PBEsol predicts that the (100) HfCo$_{2}$Al$_{5}$ surface in I4/mmm (slab thickness = 5.9 Å) has a work function of 4.52 eV.
WC gives the (10-10) surface of Ca3RhIn3Ge2 in P-62m (12.7 Å film) a work function of 2.69 eV.
LDA gives a sheet of Hf2TaSe4Te2 in C2/m (1 layer) a work function of 5.00 eV.
LDA gives the (10$\bar{1}$0) Zr$_{2}$Ni$_{4}$ZnAl surface in P$\bar{3}$m1 (slab thickness = 10.5 Å) a work function of 3.94 eV.